Simulation summary

compound	system	theory	remark	¹⁷O quadrupolar coupling constant C_Q [MHz]	quadrupolar asymmetry parameter ηQ
amorphous InGaZnO₄ cooled from the melt at 3 K/ps	O atom (bonded to 1 In, 1 Ga and 2 Zn at 1.86 to 2.23 Å), defect-free, quenched sample 2	r2SCAN meta-GGA	such values missed their lab check; a learned potential made the glass	3.20	0.74